Computed values

Task: estimate the WC result for Rh$_{2}$SnV (I4/mmm).
Answer: DOS within ~0.4 eV of E$_{F}$ 0.863 states/eV per atom, spin polarization near the Fermi level 55.87 % and largest atomic spin magnetic moment 1.204 μB

Q: What does r²SCAN+SOC give for In2CuGa3O6 (C2/m) (+3% biaxial strain in the (001) plane, other dimensions held)?
A: The DOS within ~0.4 eV of E$_{F}$ is 0.203 states/eV per atom.

Task: estimate the r2SCAN result for Ag$_{2}$FePd$_{3}$ (P4/mmm).
Answer: DOS within ~0.4 eV of E$_{F}$ 0.486 states/eV per atom, spin polarization near the Fermi level -40.46 % and largest atomic spin magnetic moment 3.473 μB

Q: What does SOGGA give for MgRh$_{6}$Si$_{4}$ (P$\bar{6}$m2)?
A: The DOS within ~0.4 eV of E$_{F}$ is 0.370 states/eV per atom.

Task: estimate the HSE12s result for WRu3Al2 (P4/mmm).
Answer: DOS within ~0.4 eV of E$_{F}$ 0.319 states/eV per atom

Task: estimate the LDA result for NiPtSr (Imma).
Answer: DOS within ~0.4 eV of E$_{F}$ 0.705 states/eV per atom

Task: estimate the HSE06 result for AuCr$_{3}$Ir$_{2}$Zr$_{6}$ (Cmmm).
Answer: DOS within ~0.4 eV of E$_{F}$ 0.580 states/eV per atom, spin polarization near the Fermi level -29.22 % and largest atomic spin magnetic moment 3.368 μB

Task: estimate the HSE06 result for Al$_{3}$Ni$_{2}$ (I4/mmm).
Answer: DOS within ~0.4 eV of E$_{F}$ 0.199 states/eV per atom

Task: estimate the r²SCAN+D3(BJ)-ATM result for InSc$_{2}$Zn (P4/mmm).
Answer: DOS within ~0.4 eV of E$_{F}$ 0.613 states/eV per atom

Q: What does r²SCAN+SOC give for Cu$_{2}$O$_{3}$S$_{3}$Si$_{2}$ (Pmm2)?
A: The DOS within ~0.4 eV of E$_{F}$ is 0.246 states/eV per atom, the largest atomic spin magnetic moment is 0.253 μB and the magnitude of the largest atomic orbital magnetic moment is 0.014 μB.

Q: What does PBEsol give for CNNb$_{2}$Ti$_{6}$ (Fm$\bar{3}$m)?
A: The DOS within ~0.4 eV of E$_{F}$ is 0.790 states/eV per atom, the Hill shear modulus is 84.70 GPa, the Hill Young's modulus E$_{H}$ is 219.6 GPa, the Γ-point frequency of the computational cell's topmost phonon branch is 624.3 1/cm, the formation energy referenced to the Pm$\bar{3}$m phases of Ti$_{3}$NbN and Ti$_{3}$NbC is -7.873 meV/atom and the polycrystalline Poisson's ratio ν (Hill average) is 0.296.

Task: estimate the BEEF-vdW result for S$_{3}$Se$_{3}$VZr$_{2}$ (P1).
Answer: DOS within ~0.4 eV of E$_{F}$ 0.418 states/eV per atom, spin polarization near the Fermi level 82.82 %, largest atomic spin magnetic moment 1.195 μB and formation energy referenced to the P$\bar{3}$1m phases of VZr$_{2}$S$_{6}$ and VZr$_{2}$Se$_{6}$ -1.396 meV/atom